Formula  Symmetry  System  Theory  Result
GaInNSb  P3m1  -  rVV10  electronic density of states near the Fermi level (within about 0.4 eV) 0.284 states/eV per atom
W3FeB8  P3m1  -  LDA  electronic density of states near the Fermi level (within about 0.4 eV) 0.318 states/eV per atom; spin polarization near E_F -16.96 %; highest spin magnetic moment among all atomic sites 1.290 Bohr magnetons
Ga3Al3N5P  Cm  -  GGA-PBEsol  electronic density of states near the Fermi level (within about 0.4 eV) 0.020 states/eV per atom
spinel V3O4  -  biaxial ε_∥ = -2.4%, (001) plane  AM05  electronic density of states near the Fermi level (within about 0.4 eV) 0.873 states/eV per atom; spin polarization near E_F 58.29 %; highest spin magnetic moment among all atomic sites 2.166 Bohr magnetons